Calculated properties

Calculations on an In atom (bonded to 5 O at 2.03 to 2.28 Å; 4.2 Å from the defect's centre; 3.1 Å into the amorphous In2O3 from the interface) at an O vacancy with added N (charge +5; 0.4 Å into the amorphous In2O3 from the interface) in a stack of amorphous HfO2 film on amorphous In2O3 with r2SCAN ΔSCF on HSE06 geometries (remark: atoms' shifts narrowly missed their lab check; one small model of the interface; includes a wider rearrangement of the stack; an unsure alignment; atoms move off their sites; the passivant doesn't stay bonded at the defect; a lower structure may be missing) yield an In 3d binding energy shift with respect to the same atom without the defect of 0.53 eV.
Calculations on the gas-phase dissociative ionization e⁻ + LaH(tBu)2 → LaH(tBu) + tBu⁺ + 2 e⁻ with B2GP-PLYP-D3(BJ)//ωB97X-D3(BJ) (remark: not checked against measurements) yield a thermodynamic energy threshold E_thr at 0 K of 9.19 eV.
Calculations on Si–N bond cleavage by aqueous OH⁻ in the silicon nitride cluster model SiF3-N(SiH3)2 (with 1 more explicit water and 1 M etchant, adduct-forming associative path) with PBE0-D3(BJ)/SMD//B3LYP-D4 (remark: this method missed its lab check; with so few waters the separated reactants lie too high, so the etchant seems too reactive) yield a ΔG of the reactant complex vs. separated reactants (25 °C) of 29.7 kJ/mol, a Gibbs free energy of the intermediate (adduct) relative to the separated reactants at 25 °C of -102.1 kJ/mol, a relative Gibbs energy of TS2 at 25 °C (Si-N cleavage and 2 H transfers, separated reactants set to zero) of -15.9 kJ/mol and a free energy of the product complex with respect to the isolated reactants at 25 °C of -117.5 kJ/mol.
Calculations on an O atom (bonded to 4 In; 2.71 Å from the defect) at an O vacancy with one H 2.9 Å away (charge -1; as H on metal; the missing O was bonded to 2 In, 1 Ga and 1 Zn; the metals nearest to the vacant site are Ga at 1.4 Å, In at 2.0 Å, In at 2.2 Å, Zn at 2.4 Å and Ga at 3.2 Å) in amorphous In-Ga-Zn-O (In:Ga:Zn = 3:1:1) with HSE06 on r2SCAN geometries (remark: such values missed their lab check; a learned potential made the glass; the structure isn't a minimum in HSE06; it may ionize in a larger cell; metals trap two of the electrons, and in HSE06 such forms are almost never as stable as charge +1; the sign means little, as η is near 1) yield a ¹⁷O quadrupole coupling constant (C_Q) of -1.95 MHz.
Calculations on the Ca_Ga–Si_Ga center in β-Ga2O3 (C2/m) (most stable configuration of each charge state) with DD-r2SCAN (remark: not checked against measurements) yield a minimum principal component of the elastic dipole tensor for q = 0 (positive = expansive) of 5.4 eV, an intermediate eigenvalue of the elastic dipole tensor in charge state 0 (positive for lattice expansion) of 9.6 eV and a largest principal value of the elastic dipole tensor in charge state 0 (positive for lattice expansion) of 12.7 eV.
Calculations on a Zn atom (bonded to 4 O; 3.73 Å from the defect) at interstitial H (charge -1; as a hydroxyl; nearest metals Zn at 2.2 Å, In at 2.4 Å, In at 2.6 Å, Zn at 2.7 Å and Zn at 2.8 Å) in amorphous In-Ga-Zn oxide (In:Ga:Zn = 2:1:3) with r²SCAN (remark: such values missed their lab check; a learned potential made the glass; it may ionize in a larger cell; metals trap two of the electrons, and in HSE06 such forms are almost never as stable as charge +1) yield a ⁶⁷Zn C_Q of -24.7 MHz and a quadrupole asymmetry parameter η of 0.88.
With HSE06 (relaxed in HSE06), we obtain for interstitial O in amorphous In-Ga-Zn oxide (In:Ga:Zn = 10:1:1) (at a site where it rests at charge 0 as a peroxide ion, with O bonded to In at 2.17 Å, In at 2.21 Å, and O bonded to In at 2.16 Å, In at 2.24 Å) (remark: a learned potential made the glass; not checked against measurements, and a related check on crystals missed; one site in one model; includes a lasting rearrangement of the glass) a (0/-1) defect level below the bottom of the conduction band of -0.31 eV, a (0/-2) defect level above the top of the valence band of 1.84 eV and an acceptor ionization energy (0/-1) of 2.41 eV.
Calculations on a Ga atom (bonded to 4 O; 2.74 Å from the defect) at interstitial H (charge +1; as a hydroxyl; nearest metals Ga at 2.4 Å, Ga at 2.5 Å, Ga at 2.7 Å, Ga at 3.1 Å and Ga at 3.4 Å) in amorphous oxide of Ga and Zn in the atomic ratio 5:1 with r²SCAN (remark: not checked against measurements; a learned potential made the glass; includes a lasting rearrangement of the glass; without the cell's charged background, about 0.2 eV higher per unit of positive charge; with the core hole its sign may differ) yield a Ga 1s BE shift (initial state only) vs. mean Ga BE of the defect-free film of 0.37 eV and an initial-state Ga 1s core-level shift (CLS) from the same atom's binding energy in the pristine structure of -0.14 eV.
With RPBE//r2SCAN+rVV10, we obtain for the removal of one surface atom as CBr4(g) on initially bare 4H-SiC(11-20) after adsorption of 7.5 Br per nm² (A = 1.07 nm² per surface cell) (remark: not checked against measurements; an upper bound) a ΔE_rem (minimum over sites found, any ligands supplied by the surface) of 4.80 eV.
Calculations on the band of the torsion of OH bonded to Si (one mode per cell) at the reacting site before the step O-H* + O-MoOCl3* → (O)2MoOCl2* + HCl (earlier: MoOCl4 binds at O-H and loses Cl as HCl) on amorphous SiO2 surface with 4.1 OH groups per nm² (A_cell = 1.5 nm²) with GGA-PBEsol (remark: such values missed their lab check in r2SCAN+rVV10; one small patch, and a learned potential made the glass; less sure, as it couples to atoms that were held) yield a harmonic vibrational frequency of 573 cm-1.
With binary-encounter-Bethe (BEB) theory on G0W0 levels//ωB97X-D3(BJ), we obtain for gaseous BFCl (name: chlorofluoroboron) (remark: not checked against measurements) an electron energy at the ionization cross section maximum of 81 eV.
With r2SCAN+rVV10 on r2SCAN geometries, we obtain for one impact of a neutral 15 eV Ar atom on bare (100) face of Ge with tilted dimers in p(2×2) periodicity (arriving at 90° to the surface plane, directed at a point 0.1 Å from the highest germanium atom, line of approach 0.10 Å from top Ge and 1.87 Å from Ge 1.6 Å down from the top, target at 0 K, as the force on the impinging particle reaches its maximum) (remark: not checked against measurements; one trajectory, not a mean) an E_pot relative to the resting slab plus the isolated projectile of 9.30 eV.
Calculations on an O vacancy near the interface of amorphous Al2O3 on single-layer MoS2 (z = 5.3 Å into a-Al2O3 (z = 0 at interface 2), bonding neighbors: 3 Al) with r2SCAN+rVV10 (remark: one site in one model; one charge is only metastable; a nearby site is lower; a lower state of another sort isn't counted; not converged with the cell's size; a lower structure may be missing; the same calculation in HSE06 missed its lab check) yield an ε(+2/+1) − E_VBM (monolayer MoS2) of 3.03 eV and an ε(+2/0) − E_VBM (monolayer MoS2) of 2.44 eV.
With GGA-PBEsol, we obtain for monoclinic Hf0.5Zr0.5O2 of space group P21/c doped with Al at a 6.25% cation-site fraction and F at a 3.12% anion-site fraction (cell and ions relaxed to zero stress, single Hf15Zr15Al2O62F2 SQS cell) (remark: not checked against measurements) a total energy difference with respect to the polar Pca2_1 polymorph of -54.7 meV per formula unit.
Calculations on the reaction Al(CH3)3* → Al(CH3)2* + CH3* on Al-terminated γ-TiAl(110) precovered with 8.8 Cl per nm² (lateral cell area: 1.37 nm²) with harmonic transition-state theory on optB88-vdW//rev-vdW-DF2 (remark: the same calculation in rev-vdW-DF2 missed its lab check on clean surfaces' barriers; the surface itself rearranges; the layer rearranges into a lower form than its reference; the layer has a lower arrangement that the search missed; counts from the reactant's rearranged layer; the search may have missed a lower arrangement of the layer; may include a further rebuilding of the surface; the layer is metastable) yield a log10 of the reverse rate coefficient in s⁻¹ per surface site at 300 °C, for unit coverages of the reacting species of 2.9.
With r²SCAN, we obtain for interstitial vanadium diffusion in MoSi2 (I4/mmm) a local magnetic moment on V in the most stable configuration of 0 Bohr magnetons, a defect relaxation volume in the ground state of 22.7 Å3, a closest V-Si contact in the lowest-energy structure of 2.29 Å and a closest V-Mo contact in the lowest-energy structure of 2.40 Å.
With HSE06 at r2SCAN's lattice, we obtain for N on O's site in rhombohedral LaAlO3 (R-3c) (charge +3, C1 symmetry, local vibrational mode: the highest of 3 found about its light atoms) (remark: its lab check passed, but had no case like this) a harmonic frequency of 967 cm-1.
With r2SCAN on r2SCAN+rVV10 geometries, we obtain for the reaction Si-O + H2S → Si-SH + H-O of one molecule with one Si-O bond in porous organosilicate glass (SiCOH) with two methyl groups to three Si (modelled as Si27C18O45H54) (at one 1.62 Å bond picked as typical, with the attacked Si bonded to 3 O and 1 C, and the leaving O to 2 Si at an angle of 141° to the bond) (remark: not checked against measurements; the glass is a bond-switching model) an energy of the pre-reaction complex relative to the gas-phase molecule and the bare glass of -0.15 eV.
With r2SCAN ΔSCF on r2SCAN+rVV10 geometries, we obtain for a surface Zn atom (bonded to 4 O; 1.2 Å below the adsorbate-free surface's top heavy atom; one of 2 alike) beside the adsorbed product of the step O-H* + In(acac)3 → O-In(acac)2* + Hacac on hydroxylated wurtzite ZnO(0001) (5.6 bridging OH/nm²) (θ = 0.92 nm⁻²) (remark: its lab check passed, but had no case like this; the slab has an unscreened polarization field; the slab's own field lowers the top's lines by roughly 0.2 eV against the substrate's; the product may have lower forms) a Zn 2p3/2 BE shift from the substrate signal of 0.30 eV and an initial-state contribution to the Zn 2p3/2 core-level shift relative to the substrate peak of 0.19 eV.
Calculations on a Cl atom (in Cl5Si2; bonded to Si, and to Cu of the surface; Cl-Si 2.17 Å, Cl-surface Cu 2.55 Å) of reacted Si2Cl6 (split into Cl5Si2 (on Cu) and Cl (on Cu)) on bare (100)-oriented copper surface (θ = 0.99 nm⁻²) with r2SCAN ΔSCF on r2SCAN+rVV10 geometries (remark: not checked against measurements; other products may be lower) yield a Cl 2p3/2 binding energy shift relative to Cl bonded to Si in gas-phase Si2Cl6 (work function of the adsorbate-free surface added) of -2.70 eV, a Cl 2p3/2 BE shift, initial-state part (adsorbate-free surface WF added, reference: Cl bonded to Si in gas-phase Si2Cl6) of -0.07 eV and an electronic relaxation part of the work-function-corrected chlorine 2p3/2 XPS shift vs. Cl attached to Si in Si2Cl6 vapour (Φ of the adsorbate-free surface added) of -2.63 eV.
With r2SCAN+rVV10, we obtain for the reaction SiH2Cl2(g) + H* → SiH2Cl* + HCl(g) (exchange with a surface group; the molecule's Si atom gives one of its own H atoms to the leaving group, and takes the surface's) at a surface Sn atom next to Ge on Ge(001) surface with a 2×1 surface unit cell and H termination (lateral cell area of 2.56 nm²) a product-state bond length of the newly formed Si–Sn bond of 2.57 Å and a product-state bond length of the newly formed Si–H bond of 1.48 Å.
With harmonic transition-state theory on optB88-vdW//rev-vdW-DF2, we obtain for the reaction Ru(C2H5)Cp(CO)2* → Ru(cyclo[CCHCHCHCH])(C2H5)(CO)2* + H* on Ru(0001) precovered with 7.5 CO per nm² (lateral cell area: 1.59 nm²) (remark: the same calculation in rev-vdW-DF2 missed its lab check on clean surfaces' barriers; may be too fast, as any rise to the separated fragments isn't counted) a log10 of the forward rate constant in s⁻¹ at 200 °C of 6.6, a log10 of the forward rate constant in s⁻¹ at 300 °C of 7.6, a log10 of the forward rate constant in s⁻¹ at 400 °C of 8.4 and a base-10 logarithm of the reaction probability per incident gas molecule at 300 °C, if not blocked by the layer of 0.0.
Calculations on Mg_4 cluster on the hydroxylated (-111) surface of monoclinic HfO2 with 2.3 nm⁻² terminal OH and 2.3 nm⁻² bridging OH (lowest-lying isomer found, unreacted with the support) with HSE06+D3(BJ)//r2SCAN+rVV10 (remark: the same calculation in r2SCAN+rVV10 missed its lab check) yield an average adatom–adatom binding energy per atom of the cluster, isolated-adatom reference (positive = attractive) of 0.43 eV, an E_b/n relative to isolated gas-phase atoms (positive = bound) of 1.17 eV and an E_2 + E_2 − E_N (adsorbed clusters, N the total number of atoms) of 0.44 eV.
With binary-encounter-Bethe (BEB) theory on G0W0 levels//ωB97X-D3(BJ), we obtain for gaseous RuCp(dmpd) (name: (cyclopentadienyl)(2,4-dimethylpentadienyl)ruthenium) (remark: not checked against measurements) a σ_max (total electron-impact ionization) of 39.4 Å² and an electron energy at the ionization cross section maximum of 70 eV.
Calculations on an O atom (bonded to 1 In and 2 Ga; 3.14 Å from the defect) at an O vacancy with two H 4.0 and 5.8 Å away (charge +2; as one H on metal and a hydroxyl; the missing O was bonded to 3 Ga; the metals nearest to the vacant site are Ga at 2.1 Å, Ga at 2.2 Å, Ga at 2.6 Å, Ga at 2.8 Å and Ga at 3.0 Å) in amorphous oxide of In and Ga in the atomic ratio 1:5 with HSE06 on r2SCAN geometries (remark: such values missed their lab check; a learned potential made the glass; includes a lasting rearrangement of the glass) yield a ¹⁷O quadrupole coupling constant (C_Q) of 5.86 MHz.
Calculations on an N atom (in C2H6N; bonded to 2 C, and to Ti of the surface) of the adsorbed product of the step Hf(NMe2)3* → Hf(NMe2)2* + NMe2* (earlier: Hf(NMe2)4 dissociates at its bond to NMe2) on bare TiN(100) (coverage 0.86 per nm²) with r2SCAN ΔSCF on r2SCAN+rVV10 geometries (remark: its lab check passed, but had no case like this; the program warned about the relaxation's electronic state; the product may have lower forms) yield a N 1s binding energy (referenced to the Fermi level, calibrated to one measured line) of 397.82 eV, a N 1s BE shift from the substrate signal of 0.60 eV, an initial-state contribution to the N 1s core-level shift relative to the substrate peak of -0.33 eV and a core-hole screening contribution to the N 1s BE shift relative to the substrate signal of 0.93 eV.
With HSE06 on r2SCAN geometries, we obtain for an O atom (bonded to 1 Ga and 3 Zn; 3.78 Å from the defect) at an O vacancy (charge 0; the missing O was bonded to 1 Ga and 3 Zn; nearest metals Ga at 1.4 Å, Zn at 2.0 Å, Zn at 2.4 Å, Zn at 2.5 Å and Ga at 3.4 Å) in amorphous oxide of Ga and Zn in the atomic ratio 1:2 (remark: such values missed their lab check; a learned potential made the glass; includes a lasting rearrangement of the glass) a ¹⁷O quadrupole coupling constant (C_Q) of -1.78 MHz.
Calculations on the dissociation of adsorbed AlH(CH3)2 into adsorbed Al(CH3)2 and H on Al/Sc-terminated Al3Sc(111) with 5.2 preadsorbed I atoms per nm² (lateral cell area: 1.16 nm²) with optB88-vdW//rev-vdW-DF2 (remark: the same calculation in rev-vdW-DF2 missed its lab check on clean surfaces' barriers; the layer rearranges into a higher form than its reference, and a lower one may exist) yield a reverse reaction barrier with respect to separately adsorbed products of 0.32 eV.
Calculations on the O atom (of those within 4 Å) whose 1s level changes most at an O vacancy (charge 0) in amorphous oxide of In and Ga in the atomic ratio 1:1 with LAK with a full core hole on r2SCAN geometries (remark: such values missed their lab check; a learned potential made the glass; some sites may ionize in a larger cell; some sites aren't minima in HSE06; some sites include a lasting rearrangement of the glass) yield a spectral centre of mass of the O K-edge absorption (528 to 548 eV, 1 eV smearing, calibrated using the measured peak of ZnO, maximum among 32 sites) of 539.23 eV, a site-to-site variation (1σ) in the O K-edge XAS centroid energy across 32 sites of 0.30 eV, an O K-edge NEXAFS centroid position (528 to 548 eV, broadened by 1 eV, energy axis calibrated on the experimental ZnO peak, mean of the 5 absorbing sites with a first coordination shell of 3 Ga) of 538.53 eV, a center of gravity of the O K-edge absorption between 528 and 548 eV, averaged over the 11 sites with 2 In and 1 Ga nearest neighbors (1 eV broadening, calibrated against the experimental ZnO peak) of 538.39 eV, a center of gravity of the O K-edge absorption between 528 and 548 eV, averaged over the 3 sites with 2 In and 2 Ga nearest neighbors (1 eV broadening, calibrated against the experimental ZnO peak) of 538.38 eV and an O K-edge NEXAFS centroid position (528 to 548 eV, broadened by 1 eV, energy axis calibrated on the experimental ZnO peak, mean of the 3 absorbing sites with a first coordination shell of 3 In) of 538.49 eV.
With HSE, we obtain for gallium interstitial near the heterointerface of an amorphous HfO2 film on amorphous In3GaZn2O8 (0.0 Å into the amorphous In3GaZn2O8 from interface 2, bonded to 4 O at charge +3, bonded to 1 Ga + 3 O at charge +1) (remark: one site in one model; shallow levels aren't counted; includes a wider rearrangement of the stack) a lowest-formation-energy charge state across the whole amorphous In3GaZn2O8 band gap of 3 e.
With r2SCAN+rVV10, we obtain for one N2 molecule in amorphous-phase Hf2Si2O5N2 (at one cell's bottleneck, in a ring of 3 Hf, 1 Si, 3 N and 1 O atoms, centred 2.15 Å from the nearest atom of the undisturbed glass, closest contact N to N 2.34 Å, at the transition state) (remark: a learned potential made the glass; for the intact gas, which may also react with the glass; the gas is partly an ion, which semilocal DFT favours) a molecular Bader charge of -0.30 e, a bond length of the molecule of 1.143 Å, a displacement of the most displaced atom of the amorphous host of 0.35 Å and a host strain energy of 0.75 eV.
With r2SCAN+rVV10, we obtain for a shorted capacitor of wurtzite Al0.67Sc0.33N (0001) on Mo(110) and under W(110) (8 cation planes thick, ordered alloy with zigzag chains of the rarer cation, bcc Mo and bcc W strained to fit the film, abrupt single-domain model, polarized away from the top interface, planes counted from the interface that the polarization points away from) (remark: not checked against measurements) an out-of-plane polar displacement of cations relative to anions in cation layer 1 of 0.54 Å, an out-of-plane polar displacement of cations relative to anions in cation layer 2 of 0.52 Å, an out-of-plane polar displacement of cations relative to anions in cation layer 3 of 0.52 Å, an out-of-plane polar displacement of cations relative to anions in cation layer 4 of 0.52 Å, an out-of-plane polar displacement of cations relative to anions in cation layer 5 of 0.52 Å and an out-of-plane polar displacement of cations relative to anions in cation layer 6 of 0.52 Å.